| Crystal | Space group | Case | Method | DOS within ~0.2 eV of E_F [states/eV per atom] | Spin polarization around the Fermi energy [%] | Largest local spin magnetic moment μ_spin [μB] |
|---|---|---|---|---|---|---|
| PuOs2Si2(100) slab | I4/mmm | 8.2 Å film | DFT (LDA) | 2.274 | 69.44 | 4.939 |